- Co(0001) (clean surface), reaction [C6H5N]H* + Hf(NMe2)4 → [C6H5N]Hf(NMe2)3* + HNMe2 (Hf(NMe2)4 = tetrakis(dimethylamido)hafnium) at a full inhibitor layer of aniline (bound by aniline → C6H6N* + ½ H2; 2.0 per nm²), less one molecule per cell,, simulation cell cross-section 1.47 nm²: r2SCAN+rVV10 q<sub>B</sub>(reacting H, TS) from Bader charge analysis 0.46 e, q<sub>B</sub>(reacting Hf, TS) from Bader charge analysis 2.52 e
- amorphous Si3N4 with 4.3 NH2 and 4.3 NH per nm², reaction N-H* + HfCl4 → N-HfCl3* + HCl at a full inhibitor layer of acetylacetone (enol) (bound by Hacac + NH2* → C5H7O2* + NH3; 3.4 per nm²), 1.16 nm² cell: r2SCAN+rVV10 (remark: an unconfirmed saddle; one patch of a glass that a learned potential made; the slab has a lower form) q<sub>B</sub>(reacting H, TS) from Bader charge analysis 0.34 e, q<sub>B</sub>(reacting Hf, TS) from Bader charge analysis 2.55 e, q<sub>B</sub>(reacting Cl, TS) from Bader charge analysis -0.34 e
- Cu(111) (clean surface), reaction [C4H9O3P]H* + Hf(OtBu)4 → [C4H9O3P]Hf(OtBu)3* + tBuOH (Hf(OtBu)4 = tetrakis(tert-butoxo)hafnium) at a full inhibitor layer of butylphosphonic acid (bound by BuPO3H2 → PC4H10O3* + ½ H2; 5.4 per nm²), less one molecule per cell,, simulation cell cross-section 1.48 nm²: r2SCAN+rVV10 (remark: an unconfirmed saddle; the reference layer relaxed to a lower form) q<sub>B</sub>(reacting H, TS) from Bader charge analysis 0.64 e, q<sub>B</sub>(reacting Hf, TS) from Bader charge analysis 2.65 e
- OH-terminated amorphous HfO<sub>2</sub> (6.7 OH nm⁻²), reaction O-H* + Hf(MeCp)2Me(OMe) → O-Hf(MeCp)2Me* + MeOH (Hf(MeCp)2Me(OMe) = methoxo(methyl)bis(methylcyclopentadienyl)hafnium) at a full inhibitor layer of aniline (bound by aniline + OH* → C6H6N* + H2O; 4.2 per nm²), less one molecule per cell,, simulation cell cross-section 1.19 nm²: r2SCAN+rVV10 (remark: a surface atom is drawn up, over an unknown barrier; an unconfirmed saddle; one patch of a glass that a learned potential made) q<sub>B</sub>(reacting H, TS) from Bader charge analysis 0.63 e, q<sub>B</sub>(reacting Hf, TS) from Bader charge analysis 2.29 e